Computed values

Compound & System & Functional & Remark & Binding energy with an adjacent tantalum vacancy, positive when binding is favorable [eV] & Em into a neighbouring V_Ta [eV] & ΔEa vs Ta self-diffusion, vacancy hop (barrier difference − binding) [eV] \\
\hline
Zr-for-Ta substitution in amorphous TaC & averaged over sites & r2SCAN & not checked against measurements; a learned potential made the glass; sites were chosen for an easy hop of the host's atom & 0.32 & 0.99 & -0.75 \\